* RbSb₃Se₅ (P2₁/c): r2SCAN+rVV10 occupied Se 4p band centre relative to the VBM -2.26 eV